Simulation summary

We ran HSE06-D3(BJ)//r2SCAN+rVV10 on the reaction SiH2Cl2(g) → SiH2Cl* + Cl* (dissociative adsorption) at the two atoms of one dimer (bare Si and bare Si) on H-passivated Si(001)-2×1, except at the reaction site, with a single subsurface Ga atom just below that site (slab model with a 2.36 nm² lateral cell) (remark: not checked against measurements) and found that its ΔE_ads before reaction (negative if bound) is -0.54 eV and its reaction energy relative to the separated reactants is -1.76 eV.
When the gas-phase reaction Ru(cyclo[CHCHCHCHN])(EtCp) + Si(OH)4 → Ru(cyclo[CHCHCHCHN])(OSi(OH)3) + EtCpH (second reactant: a molecular model of a silanol, in a model with no Si-H; surface modeled: silica; EtCpH: 1-ethylcyclopentadiene) is calculated with transition-state theory with Eckart tunneling on r2SCAN-D4//ωB97X-D3(BJ) (remark: not checked against measurements), the log10 of the high-pressure-limit rate constant (cm³ molecule⁻¹ s⁻¹) at 100 °C is -39.7, the log10 of the high-pressure-limit rate constant (cm³ molecule⁻¹ s⁻¹) at 200 °C is -33.2, the log10 of the high-pressure-limit rate constant (cm³ molecule⁻¹ s⁻¹) at 300 °C is -29.2 and the log10 of the high-pressure-limit rate constant (cm³ molecule⁻¹ s⁻¹) at 400 °C is -26.9.
When an MFM capacitor of tetragonal (P4mm) PbTiO3 (001) with its Ir-terminated IrAl(001) top and bottom electrodes shorted (16 cation planes thick, ending in TiO2 below and PbO above, CsCl-type IrAl strained to fit the film, abrupt single-domain model, at the top electrode) is calculated with LDA on r2SCAN+rVV10 geometries (remark: the same calculation in r2SCAN+rVV10 missed its lab check; the electrode is strained by up to 8.3%; carriers spilled into the film in r2SCAN+rVV10, so barriers and fields reflect a pinned band edge, not the interface; includes any change in the interface's bonding), the change in electron Schottky barrier height on polarization reversal (P away from minus toward the electrode) is -0.01 eV.
When the NBr2⁺ + H + 2e⁻ channel in electron ionization of gaseous NHBr2 is calculated with ωB97M-V//ωB97X-D3(BJ) (remark: not checked against measurements), the 0 K thermochemical limit for the reaction is 13.12 eV.
We ran LDA on wurtzite GaN with Sc on 33.3% of the cation sites ((0001) film at +2% biaxial strain, one quasi-random Ga32Sc16N48 cell) (remark: the same calculation in HSE06 missed its lab check) and found that its computed electronic band gap (counting any defect levels) is 2.38 eV.
When interstitial B at the coincidence interface of NiAl(110) with bcc Ta(110) (interfacial solute density of one atom per 0.70 nm², 2:3 surface cells in coincidence at 0°, tantalum layer strained by 0.1% and 0.1%) is calculated with RPBE (remark: not checked against measurements; an idealized interface, with no sites tried inside the Ta), the E_seg,min (bulk interstitial reference in NiAl, negative = bound) is -3.71 eV.
We ran LAK on ZrSn2 [Fddd] (r2SCAN-optimized geometry with lattice parameters a < b < c) and found that its ρλ along the a axis at constant λ is 16.3 ×10⁻¹⁶ Ω m², its product of bulk resistivity and electron mean free path for current along b, with constant mean free path is 18.8 ×10⁻¹⁶ Ω m², its ρλ along the c axis at constant λ is 19.8 ×10⁻¹⁶ Ω m² and its resistivity times electron mean free path (same λ for all states, from the directional mean of the conductivity) is 18.2 ×10⁻¹⁶ Ω m².
When CH3CCH on N/Ti-terminated TiN(100) is calculated with detailed balance with unit sticking on r2SCAN+rVV10//rev-vdW-DF2 (remark: the same calculation in rev-vdW-DF2 missed its lab check on binding energies), the log10 k_des (s⁻¹) at 200 °C is 9.7, the log10 k_des (s⁻¹) at 300 °C is 11.0 and the log10 k_des (s⁻¹) at 400 °C is 11.9.
When gaseous LaI3 (name: lanthanum triiodide) is calculated with ωB97M-V//ωB97X-D3(BJ), the La 5d weight in the excess-electron MO of the relaxed anion is 62 %, the La 6s weight in the excess-electron MO of the relaxed anion is 33 %, the proportion of the added electron's orbital lying outside the occupied shells of the free atoms at the optimized anion geometry is 6 % and the r_rms (added-electron orbital, anion at its optimized geometry) is 2.2 Å.
When the gas-phase reaction SiH3Br → SiH2Br + H is calculated with PBE0-D3(BJ), the BDE at 298 K is 360.2 kJ/mol and the reaction entropy change at 298 K, 1 bar is 126 J/(mol K).
When the N recoil in Si3N4 (β-Si3N4 structure, single trajectory of a PKA given 17.2 eV, initially on a threefold axis and coordinated by 3 Si, 182-atom supercell, T = 0 K, recoil direction [-0.01 0.26 -0.26 -1], 64° from the direction to a bonded neighbor, impact parameter 1.5 Å with the N atom 2.4 Å ahead) is calculated with RPBE on r2SCAN geometries (remark: not checked against measurements), the maximum potential energy along the trajectory relative to the perfect crystal is 13.14 eV.
When dissociation of adsorbed H2 into 2 adsorbed H atoms on Ir(111) at a F precoverage of 13.6 nm⁻² (slab area 1.03 × 10⁻¹⁴ cm² per cell) is calculated with RPBE//rev-vdW-DF2, the barrier height from the adsorbed reactant to the transition state is 0.35 eV, the reverse reaction barrier with respect to separately adsorbed products is 0.33 eV and the ETS − E(gas-phase reactant) is -0.14 eV.
We ran rev-vdW-DF2 on Mo((CH3)3CN)(N(CH3)2)2 adsorbed on Si-terminated tetragonal MoSi2(112) (remark: this method missed its lab check) and found that its formation energy w.r.t. Mo(s) + CH4(g) + NH3(g) + H2(g) is 3.91 eV.
When SiF4 adsorbed on OH-terminated amorphous SiO2 (4.1 OH nm⁻²) (molecular adsorbate, areal density 0.69 nm⁻²) is calculated with rev-vdW-DF2//r2SCAN+rVV10 (remark: the same calculation in r2SCAN+rVV10 missed its lab check; one small patch, and a learned potential made the glass; the surface is metastable, as it has a lower form), the binding energy to the surface (negative if bound) is -0.41 eV.
When an O atom (bonded to 1 In and 2 Ga; 3.44 Å from the defect) at interstitial H (charge -1; as a hydroxyl; nearest metals Ga at 2.4 Å, In at 2.5 Å, In at 2.8 Å, Ga at 2.9 Å and Ga at 3.0 Å) in non-crystalline In-Ga oxide of metal composition In:Ga = 1:2 is calculated with HSE06 on r2SCAN geometries (remark: such values missed their lab check; a learned potential made the glass; it may ionize in a larger cell; metals trap two of the electrons, and in HSE06 such forms are almost never as stable as charge +1), the electric quadrupole coupling constant C_Q of the O-17 nucleus is 5.14 MHz.
When the dissociation of SiI2N(C(CH3)(NCH(CH3)2))(CH(CH3)2)* into SiIN(C(CH3)(NCH(CH3)2))(CH(CH3)2)* and I* on the Si-terminated CoSi2(111) surface is calculated with rev-vdW-DF2 (remark: this method missed its lab check), the barrier height from the adsorbed reactant to the transition state is 0.09 eV.
We ran PBEsol on the noncentrosymmetric orthorhombic Pca2₁ polymorph of Hf0.5Zr0.5O2 ((001)-oriented film, ε = +1% (biaxial), one Hf16Zr16O64 special quasirandom structure, monodomain, x1 along the long cell axis, x3 along P referenced to fluorite) (remark: not checked against measurements) and found that its C11 is 333 GPa, its C22 is 378 GPa, its C33 is 360 GPa, its C23 is 119 GPa, its C13 is 99 GPa and its C12 is 121 GPa.
We ran G0W0@r2SCAN + r2SCAN relaxation energies on Rh replacing Ga in monoclinic Ga2O3 (Wyckoff letter i, multiplicity 4, bonded to 6 O, mean bond length 2.00 Å) (remark: less sure for a partly filled d or f shell; the host's gap may be too narrow; not converged with the cell's size; not checked against measurements) and found that its trap level Et − Ev (+/0) is 1.99 eV.
We ran ωB97M-V/SMD//B3LYP-D4 on the aqueous cleavage of the Si-N bond of Si(NH2)3-NH2 (a cluster model of silicon nitride) by NH2O⁻ (3 further explicit waters, etchant at 1 mol/L, associative path) (remark: this method missed its lab check) and found that its G(product complex) − G(separated reactants) at 25 °C is -18.1 kJ/mol.
When the aqueous conversion of [RuO2(H2O)4]²⁺ (octahedral, triplet) to [RuO2(H2O)4]²⁺ (octahedral, singlet) is calculated with LC-ωPBE-D3(BJ)/SMD//B3LYP-D4 with no outer waters (remark: not checked against measurements), the change in standard Gibbs free energy at 25 °C is 35.5 kJ/mol.
We ran rev-vdW-DF2 on Ru(C2H5)Cp(CO)2 adsorbed on Ru(10-11) (remark: this method missed its lab check; some starts fell apart, so it may be short-lived) and found that its ΔE_ads (negative for stable adsorption) is -3.37 eV and its formation energy w.r.t. Ru(s) + CH4(g) + H2O(g) + H2(g) is 7.83 eV.
When the Σ17 (410)[001] symmetric tilt grain boundary in bcc Mo is calculated with r2SCAN + Landauer transport (remark: this method missed its lab check), the area-specific resistance is 0.816 fΩ m², the electron reflection coefficient R (mean) is 50.1 % and the area-normalized Landauer conductance is 0.6146 ×10¹⁵ S/m².
When the reactant complex of the gas-phase ligand exchange Ni(EtCp)2 + AlH3 → NiH(EtCp) + AlH2(EtCp) (on the triplet surface) is calculated with ωB97X-D3(BJ), the Al–C distance (bond formed in the reaction) is 2.33 Å and the bond order (Mayer) of the Al–C bond formed on going from reactants to products is 0.38.
When the reaction of AlF* with H* forming Al* and HF* on Al/Co-terminated CoAl(110) is calculated with optB88-vdW//rev-vdW-DF2 (remark: this method puts whole depositions too far uphill), the energy of reaction with all species adsorbed separately is 2.72 eV.
We ran LAK on r2SCAN geometries on an O atom (bonded to 2 In and 1 Ga; 3.40 Å from the defect) at an O vacancy holding one H (charge +1; as H on metal; the missing O was bonded to 3 In and 1 Zn; nearest metals Zn at 1.8 Å, In at 2.1 Å, In at 2.4 Å, In at 2.5 Å and Ga at 3.6 Å) in glassy InGaZnO4 (remark: such values missed their lab check; a learned potential made the glass) and found that its electric quadrupole coupling constant C_Q of the O-17 nucleus is 4.77 MHz.
When gaseous LuH3⁻ (doublet, anion of: lutetium trihydride) is calculated with ωB97X-D3(BJ), the Hirshfeld atomic charge of Lu is -0.09 e, the Hirshfeld atomic charge of each H is -0.30 e, the net Hirshfeld spin population at the Lu site is 0.94 and the Hirshfeld ρs per H atom is 0.02.
We ran CCSD(T)//ωB97X-D3(BJ) on I⁺ fragment ion production via e⁻ + CFI3 → CFI2 + I⁺ + 2e⁻ in the gas phase and found that its 0 K thermochemical limit for the reaction is 12.04 eV.
We ran RPBE//r2SCAN+rVV10 on the etch step *ReF5 + *F → ReF6(g) (the Re is an adatom, and takes F from the terrace) on Re(0001) with 1.0 F per nm² on its terrace (1.05 nm² cell) (remark: not checked against measurements) and found that its reaction energy with the products still adsorbed is 1.12 eV.
When S-substitutional Al in freestanding ML 1T-SnS2 is calculated with dielectric-dependent range-separated hybrid r2SCAN (remark: the same atoms are lower as another defect; such values missed their lab check), the trap level Et − Ev (0/-) is 2.92 eV, the trap depth Ec − Et (0/-) is 0.66 eV, the ε(0/-1) − E_vac is -5.10 eV, the trap level Et − Ev (-/2-) is 3.31 eV, the trap depth Ec − Et (-/2-) is 0.27 eV and the ε(-1/-2) − E_vac is -4.71 eV.
We ran r2SCAN+rVV10 on Hf0.5Zr0.5O2 (polar orthorhombic, No. 29) doped with Y and Ta on 6.25% and 6.25% of the cation sites respectively ((001)-oriented film, ε = +2% (biaxial), one Hf14Zr14Y2Ta2O64 special quasirandom structure, monodomain, x1 along the long cell axis, x3 along P referenced to fluorite) (remark: not checked against measurements) and found that its stress-form piezoelectric constant (e33) is -2.26 C/m2, its stress-form piezoelectric constant (e31) is -3.28 C/m2, its stress-form piezoelectric constant (e32) is -2.08 C/m2, its stress-form piezoelectric constant (e15) is -0.60 C/m2 and its stress-form piezoelectric constant (e24) is 0.48 C/m2.
We ran HSE06 ΔSCF on r2SCAN+rVV10 geometries on a surface O atom (bonded to Hf, and to Hf of the adsorbate; accepting an H bond from O; level with the adsorbate-free surface's top heavy atom) beside the adsorbed product of the step O-H* + Hf(NEt2)4 → O-Hf(NEt2)3* + HNEt2 on hydroxylated (-111) surface of monoclinic HfO2 with 2.3 terminal and 2.3 bridging OH groups per nm² (coverage 0.76 × 10¹⁴ cm⁻²) (remark: its lab check passed, but had no case like this; the product may have lower forms) and found that its O 1s core ionization energy (relative to the vacuum level of the surface with no adsorbate, calibrated using one experimental peak) is 534.80 eV and its O 1s CLS relative to the substrate component is -0.39 eV.
We ran HSE06 on a Ga dangling bond (backed by two As and one O) with Mg in place of the Ga near the interface of Al2O3 on Ga-terminated GaAs(001) (0.7 Å from interface 1 into the GaAs, whose upper (001) face is cation-terminated and abuts Al2O3) (remark: one site in one model; the defect moves or rebonds away from this site; this method missed its lab check) and found that its A_iso(75As) of the atom with the highest spin population, q = +1 is 49.7 MHz.